Simulation summary

| compound | case | theory | remark | result |
|---|---|---|---|---|
| interstitial F in amorphous In-Zn oxide (In:Zn = 2:1) | at a site where it rests at charge -1 as a fluoride ion, with F bonded to In at 2.08 Å, In at 2.12 Å, Fermi level at the conduction band minimum, against ½F2 | r2SCAN meta-GGA | a learned potential made the glass; not checked against measurements; one site in one model | E_form, charge state -1 -3.26 eV |
| F at an interstitial site in amorphous In-Ga-Zn oxide (In:Ga:Zn = 2:1:3 at. ratio) | fluoride site in the -1 state, F bound to 3 In (2.15, 2.17, 2.62 Å), E_F at the CB edge, vs. ½F₂ | r2SCAN meta-GGA | a learned potential made the glass; not checked against measurements; one site in one model | E_form, charge state -1 -3.50 eV |
| Cl_O defect in a-Ga-Zn-O (Ga/Zn = 1/5) | average over sites, Fermi energy at the conduction band bottom, with respect to ½Cl₂ and ½O₂ | r2SCAN meta-GGA | a learned potential made the glass; not checked against measurements | E_form, charge state +1 1.60 eV |
| Ru(cyclo[CCHCHCHCHCH])(chd) adsorbed on Ru(10-15) | chd: 1,3-cyclohexadiene | r2SCAN+rVV10//rev-vdW-DF2 | the same calculation in rev-vdW-DF2 missed its lab check | formation energy relative to Ru(s), CH₄(g) and H₂(g) 9.45 eV |